Computed values

Formula, Space group, System, Functional, Remark, Result
bare α-Al2O3 (0001) substrate, -, "surface O atom (bonded to 3 Al, and to S of the adsorbate; 0.1 Å below the adsorbate-free surface's top heavy atom) beside reacted SF4 (split into F3S (on O) and F (on Al)), coverage 0.73 per nm²", PBEsol ΔSCF on r2SCAN+rVV10 geometries, "its lab check passed, but had no case like this; other products may be lower", "O 1s core-level binding energy (CLBE, from the surface's pre-adsorption vacuum level, aligned to one measured peak) 535.96 eV; O 1s CLS relative to the substrate component 0.50 eV"
atomic Si adsorbed on Si-terminated Mo3Si(110) precovered with 14.8 Si per nm², -, 1.35 nm² cell, r2SCAN+rVV10//rev-vdW-DF2, the same calculation in rev-vdW-DF2 missed its lab check on clean surfaces; the layer has a lower arrangement that the search missed, formation energy relative to SiH4(g) and H2(g) 0.26 eV; coverage-induced change in adsorption energy from the clean surface (positive if weaker) 0.77 eV
HfO2, Pca21, "N on O's site next to Sc on Hf's site, charge +3, spin 1/2, on the O site with 3 Hf at a mean 2.10 Å, about C1 symmetry", PBEsol on HSE06 geometries, the electron may be partly the host's own, spin population summed over all Hf atoms 0.03 electrons; spin population summed over all N atoms 0.50 electrons; spin population summed over all O atoms 0.45 electrons; spin population summed over all Sc atoms 0.03 electrons
amorphous In-Ga-Zn oxide (In:Ga:Zn = 2:1:2), -, "O atom (neighbours Ga at 1.89 Å (which has 4 O), Ga at 1.90 Å (5 O), In at 2.33 Å (6 O), In at 2.48 Å (6 O)), defect-free, quenched sample 7, 1 eV broadening, energy scale calibrated to ZnO's measured peak", r2SCAN with a full core hole, such values missed their lab check; a learned potential made the glass, rising-edge energy at 0.25 Mb in the O K-edge absorption spectrum 532.56 eV; absorption-weighted mean photon energy ⟨E⟩ at the O K edge from 528 to 548 eV 538.32 eV; oxygen K-edge absorption peak energy (1st of 2 peaks) 534.5 eV; O K-edge absorption peak energy (2nd of 2 peaks) 537.7 eV